Q: What does DFT-HSE06 give for monoclinic Sr2GeO2Te2 [C2/m, no. 12] (at 6 GPa)?
A: The unit cell dimension a is 11.71 Å, the lattice parameter b is 3.970 Å, the cell length c is 7.450 Å, the density ρ is 6.056 g/cc, the mean nearest-neighbour (NN) spacing is 2.272 Å and the min. Sr–1NN distance is 2.440 Å.

Task: estimate the PBE+U result for tetragonal Ag2MnGeO5 [P4/nmm, no. 129].
Answer: unit cell dimension a 6.704 Å and cell length c 5.391 Å

Task: estimate the DFT-r2SCAN result for trigonal Ca2SnTe3 [P-3m1, no. 164].
Answer: unit cell dimension a 4.515 Å, cell length c 11.13 Å, density ρ 4.914 g/cc and mean nearest-neighbour (NN) spacing 3.196 Å

Q: What does DFT-r2SCAN give for orthorhombic Lu2Sc6SbAs7 [Imm2, no. 44] (+1% uniaxial strain along [010])?
A: The unit cell dimension a is 7.896 Å, the lattice parameter b is 11.27 Å, the cell length c is 7.893 Å, the density ρ is 5.986 g/cc, the mean nearest-neighbour (NN) spacing is 2.759 Å and the min. Sb–1NN distance is 2.821 Å.